{"compound": "Ni6Al2B", "space_group": "Fm-3m", "method": "PBEsol, at 300 K with vibrations", "PBEsol volume at 300 K including vibrational effects [A^3/atom]": 10.71}
{"compound": "Ta2VC3", "space_group": "C2/m", "method": "r2SCAN", "maximum on-site magnetic moment [Bohr magnetons]": 0.83, "spontaneous magnetization [T]": 0.00, "absolute value of the spin polarization at EF [%]": 0.00, "energy advantage of parallel spin alignment over the best alternative arrangement [meV per magnetic atom]": -27}
{"compound": "HgCdBe2S4", "space_group": "I-42m", "method": "HSE06", "calculated energy band gap [eV]": 2.6}
{"compound": "(010)-oriented Ba4GaTaO8 surface", "space_group": "Cmmm", "method": "r2SCAN", "ionization potential [eV]": 3.2}
{"compound": "BaP8", "space_group": "P-1", "method": "AMSET without the carriers' screening of phonons (r2SCAN's bands fitted to HSE06's, with spin-orbit coupling)", "μp at 900 K from AMSET [cm2/V·s]": 8, "p-type PF_max (AMSET, 900 K) [μW/(cm K²)]": 9.3, "thermoelectric power from AMSET for 10¹⁹ holes/cm³ at 900 K [μV K⁻¹]": 476, "peak p-type ZT at 900 K with an assumed lattice thermal conductivity": 0.70, "hole drift mobility along the second-best axis at T = 900 K from AMSET [cm2/V·s]": 8, "inverse hole lifetime due to polar phonons in the impurity-free crystal at 900 K [per ps]": 175.0}
{"compound": "W3B2", "space_group": "Cmmm", "method": "r2SCAN", "cell volume per atom [A^3/atom]": 11}
{"compound": "BaIBr (barium bromoiodide)", "space_group": "Pnma", "method": "a thermal average over PBEsol's bands (fitted to HSE06's, with spin-orbit coupling)", "n-type conductivity effective mass from HSE06 bands [m_e]": 0.539, "HSE06 hole conductivity mass m*_cond [m_e]": 1.202}
{"compound": "(113)-oriented NdPd2Sn2 surface", "space_group": "P4/nmm", "method": "r2SCAN", "surface energy per unit area [J/m²]": 1.1}
{"compound": "La2Bi4O9", "space_group": "C2", "method": "G0W0 with spin-orbit coupling", "calculated energy band gap [eV]": 2.8}
{"compound": "TiVS3", "space_group": "P2_1/m", "method": "r2SCAN", "bandwidth of hyperbolic dispersion [eV]": 0.00, "metric chroma (C*)": 7, "lightness L*": 59, "CIELAB a*": 5, "b* (yellowness/blueness)": -4, "total solar absorptance of a smooth, flat surface [%]": 64}
{"compound": "Ti2Cu3", "space_group": "P4/nmm", "system": "double counting: fixed, kelvin: 600, wavelength: 1550", "method": "r2SCAN+DMFT at 600 K with a fixed double counting", "energy gap of the paramagnetic phase in the DMFT optical-response calculation [eV]": 0.0, "reflectivity at 1550 nm (DMFT) [%]": 59, "DMFT absorption coefficient at 1550 nm [per μm]": 28.9, "DMFT optical conductivity integrated up to 0.5 eV, normalized to the band-structure value [%]": 94, "solar absorptance αs of the smooth metallic surface (DMFT) [%]": 45, "T_vis of a 10 nm metal film from DMFT [%]": 24}
{"compound": "(101)-oriented L10 MnPd surface", "method": "r2SCAN", "surface energy per unit area [J/m²]": 1.6}
{"compound": "BiIn4Te3", "space_group": "Pm-3m", "method": "r2SCAN+rVV10", "net spin moment [μB/atom]": 0.0}
{"compound": "BaPdSn", "space_group": "P2_1/c", "method": "r2SCAN", "signed spin polarisation of the current (majority +, minority −) [%]": 0.00, "smallest unscreened plasma frequency for any polarisation direction [eV]": 1.66, "largest plasma energy ħω_p along any direction [eV]": 2.49, "ρλ product [10⁻¹⁶ Ω m²]": 58.7, "resistivity times electron mean free path along the axis where the product is smallest [10⁻¹⁶ Ω m²]": 40.5, "resistivity times electron mean free path along the axis where the product is largest [10⁻¹⁶ Ω m²]": 78.3}
{"compound": "Ti4V3Mn5", "space_group": "Amm2", "method": "r2SCAN", "maximum on-site magnetic moment [Bohr magnetons]": 2.53, "spontaneous magnetization [T]": 0.28, "absolute value of the spin polarization at EF [%]": 2}
{"compound": "YSc2O4", "space_group": "Pm", "system": "gap: HSE06, wavelength: 365, period: 100, width: 30, height: 150", "method": "r2SCAN, with independent particles", "n_film(365 nm)": 1.87, "imaginary part of the film's refractive index at 365 nm": 0.29}
{"compound": "Tm6CoBi2", "space_group": "P-62m", "method": "PBEsol", "D_calc [g cm⁻³]": 10.86, "decomposition energy (negative if stable) [meV atom⁻¹]": 18, "total density of states (TDOS) at EF [per eV per atom]": 1.19}
{"compound": "Li4Bi2O5", "space_group": "P-1", "method": "r2SCAN", "modulus of rigidity (G) [GPa]": 34, "E [GPa]": 85}
{"compound": "(10-13)-oriented FeCo5 surface", "space_group": "P-3m1", "method": "r2SCAN", "work function φ [eV]": 4.7}
{"compound": "Ba8Zr3Sb4O24", "space_group": "I4/mmm", "method": "the Bethe-Salpeter equation (on r2SCAN's bands)", "S1 exciton binding energy (BSE) [eV]": 0.375, "total oscillator strength of the first bright excitonic transition [per nm³]": 0.20, "first bright exciton's oscillator strength in its most strongly absorbed polarisation [per nm³]": 0.3}
{"compound": "HgAu2SiSe3S", "space_group": "Cm", "method": "r2SCAN+rVV10", "cell volume per atom [A^3/atom]": 24}
{"compound": "(10-17)-oriented K4ZnBi2 surface", "space_group": "R-3m", "method": "r2SCAN+rVV10", "surface energy per unit area [J/m²]": 0.3}
{"compound": "VTe2 (vanadium ditelluride)", "space_group": "P-3m1", "method": "r2SCAN", "spectrally averaged (400–700 nm) volume-normalised absorption of a small nanosphere in water [μm² per μm³]": 16.1}
{"compound": "K2AuP", "space_group": "Cmcm", "system": "(110) surface", "method": "r2SCAN", "surface energy per unit area [J/m²]": 0.4}
{"compound": "CsHg2Br4", "space_group": "P-1", "method": "HSE06", "calculated energy band gap [eV]": 3.0}
{"compound": "CaAg2SnS4", "space_group": "I-42m", "method": "r2SCAN+rVV10", "D_calc [g cm⁻³]": 4.15, "decomposition energy (negative if stable) [meV atom⁻¹]": 80, "cohesive energy [eV/atom]": 3.83}
{"compound": "(11-20)-oriented Zr6Tc5Au surface", "space_group": "P-3m1", "method": "r2SCAN", "work function φ [eV]": 4.2}
{"compound": "Bi2NiO6", "space_group": "P312", "method": "r2SCAN+U", "D_calc [g cm⁻³]": 8.17, "decomposition energy (negative if stable) [meV atom⁻¹]": 92}
{"compound": "Ba2CaCu2HgO6 (Hg-1212)", "space_group": "P4/mmm", "system": "(101) face", "method": "r2SCAN", "ionization potential [eV]": 3.7}
{"compound": "Sr2IrO5", "space_group": "Pnma", "method": "r2SCAN", "net spin moment [μB/atom]": 0.0}
{"compound": "Mg2Ir6B", "space_group": "Fm-3m", "system": "wavelength: 633, thickness: 10", "method": "PBEsol, from the optical spectrum", "conduction-electron plasma energy [eV]": 4.43}
{"compound": "Ga2SnTe", "space_group": "I-42d", "method": "HSE06", "hole Fermi surface complexity factor (HSE06)": 1.7, "minimum effective mass of holes over all directions at the HSE06 level [m_e]": 0.35, "mh* in the heaviest direction (HSE06) [m_e]": 0.35, "minimum vertical separation between the two highest valence bands near the VBM (HSE06) [eV]": 0.01, "assured valence-band Fermi surface complexity factor Nv*K* from HSE06": 1.7, "assured valence-band density of states effective mass at the HSE06 level [m_e]": 0.50}